DFT results

According to rev-vdW-DF2//r2SCAN+rVV10, the reaction F* + HfCl4 → Cl* + HfFCl3 on a-HfO₂ with 6.7 F/nm² (1.19 nm² cell) (remark: r2SCAN+rVV10 missed its lab check on barriers; one patch of a glass that a learned potential made; the saddle may be that of another motion; the slab has a lower form) has a transition-state energy relative to the separated reactants of -0.83 eV. According to rev-vdW-DF2//r2SCAN+rVV10, the reaction TiI4 → TiI3* + I* at a full inhibitor layer of butanethiol (bound by BuSH → C4H9S* + ½ H2; 5.7 per nm²) on bare Ru(0001) surface (1.57 nm² cell) (remark: not checked against measurements; its electronic state is in doubt; the inhibitors move aside, over an unknown barrier; the top may be a constrained point on the way into the layer) has a transition-state energy relative to the separated reactants of 3.62 eV. At the rev-vdW-DF2//r2SCAN+rVV10 level, the reaction [C6H5N]H* + Ta(NtBu)(NMe2)3 → [C6H5N]Ta(NtBu)(NMe2)2* + HNMe2 (Ta(NtBu)(NMe2)3 = (tert-butylimido)tris(dimethylamido)tantalum) at a full inhibitor layer of aniline (bound by aniline → C6H6N* + ½ H2; 2.7 per nm²) on bare W(110) (1.48 nm² cell) (remark: not checked against measurements) shows a transition-state energy relative to the separated reactants of 0.53 eV, a surface reaction barrier starting from the adsorbed state of 1.37 eV, a reaction energy from the separated reactants to the adsorbed products of -0.25 eV and an overall reaction energy, separated reactants to separated products of -0.37 eV. According to rev-vdW-DF2//r2SCAN+rVV10, the reaction [C4H11O3Si]* + Mo(CO)6 → [C4H11O3Si]Mo(CO)5* + CO at a full inhibitor layer of butyltrihydroxysilane (bound by Si(nBu)(OH)3 → SiC4H11O3* + ½ H2; 5.6 per nm²) on clean (100) surface of TiN (1.78 nm² cell) (remark: not checked against measurements; from a constrained structure, not a true saddle) has a transition-state energy relative to the separated reactants of 6.52 eV and a surface reaction barrier starting from the adsorbed state of 6.78 eV. At the r2SCAN+rVV10 level, the reaction Hf(NMe2)4 → C8H23HfN4* + H* (by C-H scission; Hf(NMe2)4 = tetrakis(dimethylamido)hafnium) at a full inhibitor layer of aniline (bound by aniline → C6H6N* + ½ H2; 3.7 per nm²), less one molecule per cell, on bare Cu(110) (1.08 nm² cell) (remark: not checked against measurements) shows a transition-state energy relative to the separated reactants of -0.91 eV, a surface reaction barrier starting from the adsorbed state of 0.78 eV and a reaction energy from the separated reactants to the adsorbed products of -0.95 eV.